Computed values

tetragonal In4GaN4As [#119]; MACE-MPA-0 (machine-learned potential); shear modulus (Hill average) 20.07 GPa; Young's modulus (Hill average) 56.30 GPa; elastic constant C11 140.1 GPa; elastic constant C12 52.70 GPa; elastic constant C13 88.57 GPa; elastic constant C33 131.6 GPa
hexagonal YNiIn [#189], biaxially strained by +3% in the (10-10) plane; r2SCAN meta-GGA; calculated band gap 0.0 eV
trigonal Pb2BO3Br [#150]; DFT (PBEsol); lowest optical phonon at the zone centre (negative if imaginary) 62.12 cm⁻¹; mean electronic relative permittivity 4.475; long-wavelength refractive index (mean over directions) 2.115; birefringence (extraordinary less ordinary index) -0.006
Na3LiO4 [Amm2]; DFT (PBEsol); lowest optical phonon at the zone centre (negative if imaginary) 28.53 cm⁻¹
hexagonal ordered Mo0.5W0.5Te2 [#187]; rev-vdW-DF2 (remark: doubtful); hole mass (harmonic mean over directions) 1.441 m_e
C12H11Cl3CoN6 [P-1], at 2 GPa; rVV10; calculated band gap 1.1 eV
La12PdAuIn4 [P-62m], -2.25% biaxial strain in the (0001) plane; r2SCAN+SOC; density of states within about 0.4 eV of the Fermi level 1.187 states/eV per atom
trigonal Cd7BeS6Se2 [#156], biaxially strained by -1% in the (11-20) plane; HSE06 hybrid DFT; lattice constant a 4.101 Å; lattice constant c 26.86 Å; density 4.812 g/cm³; mean distance to the nearest neighbour 2.474 Å; shortest distance from Cd to its first shell of neighbours 2.527 Å; longest distance from Cd to its first shell of neighbours 2.636 Å
orthorhombic MnFe3Co2Pd4 [#25]; r2SCAN meta-GGA; density 9.450 g/cm³; mean distance to the nearest neighbour 2.587 Å; lattice constant a 2.688 Å; lattice constant b 3.755 Å; lattice constant c 13.33 Å; mean distance from the Pd site to its 12 nearest neighbours 2.682 Å
cubic Zr4Ni5Ag3Sn4 [#215]; vdW-DF2; volume 19 Å³/atom
monoclinic As2SSe2 [#12]; HSE06+D3(BJ); calculated smallest direct gap 1.282 eV; hole mass (harmonic mean over directions) 0.427 m_e; median energy of the optical transitions 3.539 eV
monoclinic C7H4BrNS [#4]; HSE06+D3; calculated band gap 3.5 eV
tetragonal FeSi5 [#140], biaxially strained by -3% in the (001) plane; DFT-LDA; density of states within about 0.4 eV of the Fermi level 0.501 states/eV per atom
orthorhombic GeI3F [#62], at 4.5 gigapascals; r2SCAN+D3(BJ); calculated smallest direct gap 2.053 eV
FeCoNi [Amm2]; SevenNet-l3i5 (machine-learned potential) (remark: without LO-TO splitting); top optical phonon 249 cm-1
tetragonal K3Na2AuO2Te [#115], biaxially strained by -2% in the (001) plane; DFT (PBEsol); hole mass (harmonic mean over directions) 1.321 m_e; energy relative to the unstrained cell 4.082 meV/atom; mean in-plane stress, positive in tension -1.198 GPa
monoclinic SbAlPAs [#8]; SCAN; density of states within about 0.4 eV of the Fermi level 0.165 states/eV per atom
tetragonal Ba2ZrO2Se2 [#139], at the lattice parameters of Sr2ZrO2Se2; DFT (PBEsol); shear modulus (Hill average) 52.27 GPa; Young's modulus (Hill average) 135.2 GPa; elastic constant C11 233.3 GPa; elastic constant C12 120.2 GPa; elastic constant C13 40.14 GPa
orthorhombic ordered Cd0.4Zn0.6S0.4Se0.6 [#44]; PET-OMat-S (machine-learned potential); shear modulus (Hill average) 22.53 GPa; Young's modulus (Hill average) 59.46 GPa; Poisson's ratio (Hill average) 0.319; longitudinal speed of sound in a polycrystal 4.165 km/s; transverse speed of sound in a polycrystal 2.146 km/s; elastic Debye temperature 246.3 K
tetragonal TiMoN [#109], uniaxial strain ε = -1% along [110]; LAK; calculated band gap 0.0 eV
orthorhombic Hf4IrZn3 [#47]; PET-MAD-S 1.6 (machine-learned potential); energy of formation -0.4 eV/atom
rhombohedral NiAg6 [#166]; PET-OMat-S (machine-learned potential); elastic constant C11 152.2 GPa; elastic constant C12 82.53 GPa; elastic constant C13 60.97 GPa; elastic constant C33 171.4 GPa; elastic constant C44 13.85 GPa
tetragonal Pd7GeSi6 [#123], at the lattice parameters of Co7GeSi6; vdW-DF2; density of states within about 0.4 eV of the Fermi level 0.245 states/eV per atom
tetragonal Ag2NiSn [#129]; HSE06 hybrid DFT (remark: doubtful: it relaxed to a cell whose proportions differ from the given one's by over 8%); calculated band gap 0.0 eV